| Formula | Symmetry | Method | Remark | Result |
|---|---|---|---|---|
| HfMoSn4 | P4/nbm | r2SCAN | - | volume 23 Å³/atom |
| RuNb4N3H2 | P-6m2 | r2SCAN | - | formation energy -0.9 eV/atom |
| YMnAl | P4_122 | r2SCAN | - | volume 20 Å³/atom |
| CaHf2O2 | R-3m | r2SCAN | - | shear modulus 106 GPa; Young's modulus 262 GPa |
| Li2PbO2 | Pmn2_1 | r2SCAN | - | formation energy -1.6 eV/atom |
| W10Os2C7 | R-3m | r2SCAN | - | formation energy 0.0 eV/atom |
| β-nickel pyroarsenate | C2/m | r2SCAN | - | density 4.97 g/cm³; energy above competing phases 37 meV/atom; cohesive energy 4.45 eV/atom |
| Zr2Br3Cl | Pm | r²SCAN+rVV10 | - | formation energy -1.6 eV/atom |
| TaNbN | Pmn2_1 | PBEsol | - | formation energy -1.0 eV/atom |
| LaRh2Si2 | I4/mmm | PBE | - | density 7.51 g/cm³; energy above competing phases -56 meV/atom; cohesive energy 6.03 eV/atom; states at Fermi level 0.59 per eV per atom |
| Cd3Mn2Te5 | I-4m2 | r²SCAN+rVV10 | - | largest atomic moment 4.34 μB; magnetisation 0.00 T; lead of parallel spins over the best other order -58 meV per magnetic atom |
| Ba2PdBr2 | P-3m1 | optB86b-vdW | the crystal is unstable | energy to give off solid Br 2.49 eV per Br atom |
| CoB2O3F2 | R3 | r²SCAN+U+rVV10 | - | density 3.36 g/cm³; energy above competing phases 39 meV/atom |
| Ba2NiMnO6 | Fm-3m | r²SCAN+U | - | largest atomic moment 2.60 μB; magnetisation 0.64 T; size of the spin polarisation at Fermi level 99 %; lead of parallel spins over the best other order 56 meV per magnetic atom |
| Nb2Rh6B | R-3m | r2SCAN | - | density 10.86 g/cm³; cohesive energy 6.27 eV/atom; states at Fermi level 0.502 per eV per atom |
| KSrTiOsO6 | P4/nmm | r²SCAN+U | - | largest atomic moment 1.17 μB; magnetisation 0.00 T; size of the spin polarisation at Fermi level 0.0 %; lead of parallel spins over the best other order -176 meV per magnetic atom |
| MoO3 | P4/ncc | r²SCAN+U | - | net magnetic moment 0.0 μB/atom |
| Fe2P2O7 | P21/c | r²SCAN+U | - | formation energy -2.2 eV/atom |
| AuCu3-type YTl3 | - | r2SCAN | - | density 11.01 g/cm³; energy above competing phases -24 meV/atom; cohesive energy 2.89 eV/atom; states at Fermi level 0.49 per eV per atom |
| MnZrV2O8 | P2 | r²SCAN+U | - | formation energy -2.7 eV/atom |
| TaPb7S2 | P-6m2 | r²SCAN+rVV10 | - | net magnetic moment 0.0 μB/atom |
| KBiO2 | C2/c | a calculation of effective masses (r²SCAN on HSE06's structure, without spin-orbit coupling) | - | mean hole mass 1.50 mₑ; hole mass in the lightest direction 0.72 mₑ; hole mass in the heaviest direction 5.25 mₑ; density-of-states mass of the holes 1.95 mₑ; holes' distance to the next band at their edge 0.90 eV; holes' least distance to the next band, among the states near their edge 0.75 eV |
| RbCuC2 | P4_2/mmc | r2SCAN | - | density 2.88 g/cm³; energy above competing phases 264 meV/atom; cohesive energy 4.74 eV/atom |
| ThCl2F2 | C2/m | r²SCAN+rVV10 | - | bulk modulus 31 GPa |